When hexagonal LiAuSi2 (P-6m2) is calculated with PET-MAD-S 1.6 (machine-learned potential) (remark: doubtful: the cell is unstable against strain in DFT), the elastic constant C11 is 14.80 GPa, the elastic constant C12 is 9.17 GPa, the elastic constant C13 is 4.29 GPa, the elastic constant C33 is 307.6 GPa and the elastic constant C44 is -70.36 GPa.
When tetragonal ZrW2Si2 (P4/mbm) is calculated with PET-OMAD-S (machine-learned potential), the elastic constant C11 is 289.7 GPa, the elastic constant C12 is 146.6 GPa, the elastic constant C13 is 134.0 GPa, the elastic constant C33 is 320.3 GPa and the elastic constant C44 is 94.52 GPa.
When tetragonal W2RuNi (I4/mmm) is calculated with SevenNet-l3i5 (machine-learned potential), the elastic constant C11 is 287.6 GPa, the elastic constant C12 is 297.1 GPa, the elastic constant C13 is 247.2 GPa, the elastic constant C33 is 340.9 GPa and the elastic constant C44 is 143.8 GPa.
We ran GGA-PBEsol on hexagonal CdTa3B8 (P6/mmm) (remark: doubtful: the cell is unstable against strain in DFT) and found that its elastic constant C11 is 537.0 GPa, its elastic constant C12 is 88.00 GPa, its elastic constant C13 is 80.01 GPa, its elastic constant C33 is 142.7 GPa and its elastic constant C44 is -18.54 GPa.
When Ag2CuSi (P4/mmm) is calculated with MACE-MPA-0 (machine-learned potential) (remark: doubtful: the cell is unstable against strain in DFT), the elastic constant C11 is 85.48 GPa, the elastic constant C12 is 102.9 GPa, the elastic constant C13 is 78.07 GPa, the elastic constant C33 is 147.5 GPa and the elastic constant C44 is 31.46 GPa.
We ran MACE-MPA-0 (machine-learned potential) on tetragonal ScNbO4 (scandium niobate) (I41/a) (remark: doubtful: the cell is unstable against strain in DFT) and found that its elastic constant C11 is 302.0 GPa, its elastic constant C12 is 134.8 GPa, its elastic constant C13 is 63.04 GPa, its elastic constant C33 is 184.4 GPa and its elastic constant C44 is -4.40 GPa.
We ran MACE-MPA-0 (machine-learned potential) on tetragonal LiBa4AuC2O10 (I-42m) and found that its elastic constant C11 is 115.8 GPa, its elastic constant C12 is 38.32 GPa, its elastic constant C13 is 38.13 GPa, its elastic constant C33 is 93.37 GPa and its elastic constant C44 is -0.19 GPa.
We ran GGA-PBEsol on tetragonal NaBe4As3 (P4/mmm) and found that its elastic constant C11 is 151.5 GPa, its elastic constant C12 is 3.61 GPa, its elastic constant C13 is 18.36 GPa, its elastic constant C33 is 77.84 GPa and its elastic constant C44 is -4.92 GPa.
We ran PET-OMAD-S (machine-learned potential) on rhombohedral Nb2V2C3 (R3m) and found that its elastic constant C11 is 414.1 GPa, its elastic constant C12 is 143.0 GPa, its elastic constant C13 is 166.6 GPa, its elastic constant C33 is 387.7 GPa and its elastic constant C44 is -4.45 GPa.
When cubic Lu2AgSn (Fm-3m) is calculated with PET-OMat-S (machine-learned potential), the elastic constant C11 is 65.51 GPa, the elastic constant C12 is 68.47 GPa and the elastic constant C44 is 39.67 GPa.
We ran r²SCAN on hexagonal Ca4Nb2Se9 (P63/m) and found that its elastic constant C11 is 46.27 GPa, its elastic constant C12 is 76.47 GPa, its elastic constant C13 is 28.33 GPa, its elastic constant C33 is 44.72 GPa and its elastic constant C44 is 15.70 GPa.
We ran MACE-MPA-0 (machine-learned potential) on tetragonal Rb2TlTaSe4 (I-42m) and found that its elastic constant C11 is 29.46 GPa, its elastic constant C12 is 5.99 GPa, its elastic constant C13 is 4.39 GPa, its elastic constant C33 is 31.38 GPa and its elastic constant C44 is -4.22 GPa.
We ran GGA-PBEsol on WRu2Ga (Fm-3m) (remark: doubtful: the cell is unstable against strain in DFT) and found that its elastic constant C11 is 261.5 GPa, its elastic constant C12 is 291.5 GPa and its elastic constant C44 is 108.2 GPa.
When TiCuAl3 (P3m1) is calculated with EAM (force field), the elastic constant C11 is 37.07 GPa, the elastic constant C12 is 78.44 GPa, the elastic constant C13 is 48.93 GPa, the elastic constant C33 is 105.2 GPa and the elastic constant C44 is 4.84 GPa.
We ran PBE0-1/3+SOC on hexagonal NaBrF2 (P63/mmc) (remark: doubtful: the cell is unstable against strain in DFT) and found that its elastic constant C11 is 38.04 GPa, its elastic constant C12 is 12.94 GPa, its elastic constant C13 is 19.26 GPa, its elastic constant C33 is 73.76 GPa and its elastic constant C44 is -3.13 GPa.
When tetragonal CaSnN2 (P4/nmm) is calculated with PET-MAD-S 1.6 (machine-learned potential) (remark: doubtful: the cell is unstable against strain in DFT), the elastic constant C11 is 106.5 GPa, the elastic constant C12 is 174.5 GPa, the elastic constant C13 is 64.27 GPa, the elastic constant C33 is 229.4 GPa and the elastic constant C44 is 47.71 GPa.